Calculated properties

Within MACE-MPA-0 (machine-learned potential), the Ti-Ir-Co-Ru compound TiIrCoRu (#216) is found to have a lowest q = 0 optical phonon frequency ν_opt (minus sign if imaginary) of -31.84 cm⁻¹.

Within SevenNet-l3i5 (machine-learned potential), the Cu-Ir-Al compound Cu2IrAl3 (#123) is found to have a lowest q = 0 optical phonon frequency ν_opt (minus sign if imaginary) of 70.13 cm⁻¹.